DFT results

Formula, Symmetry, Case, Method, E_surf [J m⁻²]
Pa3ThC4(110) surface, "P4/mmm, #123", -, r2SCAN+rVV10, 1.4
Ti6ScNaN8(100) surface, "Fm-3m, #225", -, r2SCAN, 1.1
Co2SiP(011) surface, "P21/c, #14", treated as non-magnetic, r2SCAN, 2.2
Ti3B20O6N20(0001) surface, "P1, #1", -, r2SCAN, 0.1